Calculated properties

Formula & System & Theory & Remark & Oxygen-17 quadrupolar coupling C_Q [MHz] & Asymmetry η$_Q$ of the quadrupole coupling tensor \\
\hline
amorphous In-Ga oxide (In:Ga = 1:5) & O atom (bonded to 1 In and 3 Ga; 2.85 Å from the defect) at interstitial H (charge -1; as H on metal; nearest metals Ga at 1.7 Å, In at 1.8 Å, Ga at 2.3 Å, In at 2.8 Å and Ga at 3.6 Å) & r2SCAN meta-GGA & such values missed their lab check; a learned potential made the glass; usually not the lowest form at this charge; the sign means little, as η is near 1 & -3.57 & 0.98 \\